Simulation summary

Crystal & System & Functional & Remark & Result \\
\hline
elementary step NH2N* + * → NHN* + H* on Ir(111) & - & rev-vdW-DF2 & not checked against measurements & reaction energy with each species adsorbed separately -0.02 eV \\
ring-opening reaction of cyclo[C(CH3)(O)CHCHCHCH]* to adsorbed CH3C(O)CHCHCHCH over Rh(211) & - & rev-vdW-DF2 & not checked against measurements & reaction energy with each species adsorbed separately -0.34 eV \\
reaction Zn(C2H5)(dmap)* → Zn(dmap)* + C2H5* on Ni(111) & dmap: 1-dimethylamino-2-propoxide & RPBE//rev-vdW-DF2 & this method puts whole depositions too far uphill & reaction energy with each species adsorbed separately 0.01 eV \\
elementary step C2H5* + * → CH3CH* + H* on Co(0001) & - & optB88-vdW//rev-vdW-DF2 & not checked against measurements & reaction energy with each species adsorbed separately -0.16 eV \\
the reaction SiCl2F2* → SiCl2F* + F* on Ni/Si-terminated NiSi(111) & - & optB88-vdW//rev-vdW-DF2 & not checked against measurements & reaction energy with each species adsorbed separately -1.18 eV \\
the reaction SiH3* → SiH2* + H* on Mo(110) & - & r2SCAN+rVV10//rev-vdW-DF2 & not checked against measurements & reaction energy with each species adsorbed separately -0.45 eV \\
clean Pt(111) & reaction Ru(chd)(CO)3 → RuC9H8O3* (in which its Ru-C bond parts; Ru(chd)(CO)3 = tricarbonyl(1,3-cyclohexadiene)ruthenium), 1.07 nm² cell & optB88-vdW//r2SCAN+rVV10 & not checked against measurements; its electronic state is in doubt & reaction energy from the separated reactants to the adsorbed products -2.39 eV \\
the reaction cyclo[CH2CH2CHCHCH2CHCHCH]* + O* → cyclo[CH2CHCHCH2CHCHCHCH]* + OH* on Cu(111) & - & optB88-vdW//rev-vdW-DF2 & not checked against measurements & reaction energy with each species adsorbed separately -0.13 eV \\